First-principles data

IrScSi2 (space group Pnma) by r²SCAN → net magnetic moment 0.00 μB/atom
Sm4Cu5P7 (space group I-42m) by r²SCAN (remark: 4f moments left out) → net magnetic moment 0.00 μB/atom
Sn8Zn4Cd3CoSb16 (space group I-4) by r2SCAN+rVV10 → net magnetic moment 0.00 μB/atom
Al16Zn15HgO16N16 (space group Cm) by r2SCANh → net magnetic moment 0.00 μB/atom
Bi2Hg (space group P-3m1) by r2SCAN+rVV10 → net magnetic moment 0.00 μB/atom
Al4Fe3Mn (space group P4/mmm) by r²SCAN → net magnetic moment 0.07 μB/atom
Zr5Mg3 (space group Pmm2) by r²SCAN → net magnetic moment 0.00 μB/atom
Mg4Mn5Te3O18 (space group P-1) by HSE06 → net magnetic moment 0.00 μB/atom
gold diantimonide (AuSb2) (space group Pa-3) by r²SCAN → net magnetic moment 0.00 μB/atom
BeRu4Si3 (space group I4/mmm) by r²SCAN → net magnetic moment 0.00 μB/atom
InHf3N2 (space group P63/mmc) by LDA → net magnetic moment 0.00 μB/atom
V4BaO10 (space group P-1) by r2SCAN+U (remark: the magnetic order is undecided) → net magnetic moment 0.13 μB/atom
Y6O (space group R-3) by r²SCAN (remark: the magnetic order is undecided) → net magnetic moment 0.54 μB/atom
BiGeTe3 (space group P-31m) by HSEsol → net magnetic moment 0.00 μB/atom
Cu3PbS4 (space group I-42m) by r²SCAN → net magnetic moment 0.00 μB/atom
AlPtSi (space group F-43m) by r²SCAN → net magnetic moment 0.00 μB/atom